At the rev-vdW-DF2 level, AlB2-type HfB2 (P6/mmm) (+3% uniaxial strain along [11-20], other dimensions held) (remark: without LO-TO splitting) shows a maximum zone-center phonon frequency (no LO-TO splitting) of 787 cm-1.